{"compound": "Re(0001) with a terrace F coverage of 3.8 nm⁻²", "system": "etch step *ReF + *F → ReF2(g) (the Re is an adatom, and takes F from the terrace), 1.05 nm^2 surface supercell", "method": "r²SCAN+rVV10", "remark": "not checked against measurements", "activation barrier [eV]": 0.67, "reverse barrier (from the adsorbed products) [eV]": 0.83}
{"compound": "clean AlN(10-10) surface", "system": "ordered monolayer of the thiol C12H26S (R-SH → RS* + H*, R = dodecyl, H* on a surface anion), molecular coverage 3.24 nm⁻², 1 per periodic cell", "method": "optB88-vdW on rev-vdW-DF2 geometries", "remark": "not checked against measurements", "reaction energy per molecule (from the uncoated surface and the gas, negative if favourable) [eV]": -4.36}
{"compound": "gaseous Ga(OiPr)", "system": "name: isopropoxogallium", "method": "PBE0-D3(BJ)//ωB97X-D3(BJ)", "remark": "not checked against measurements", "vertical ionization energy [eV]": 8.87, "adiabatic ionization energy [eV]": 8.65}
{"compound": "bare Si(100), with buckled dimers (p(2×2))", "system": "C atom (bonded to O and W; C-O 1.14 Å, C-W 2.10 Å; one of 2 alike) of intact adsorbed W(CO)6, coverage 0.85 per nm²", "method": "r²SCAN on r²SCAN+rVV10 geometries", "remark": "at best metastable, as a reacted form is lower; less sure, as electrons probably drifted into a level that the hole pulls down", "Bader charge of C (with the core hole, counting its charge) [e]": 0.37, "adsorbate's gain of Bader electrons with the core hole (which overstates the charge transfer)": 0.30}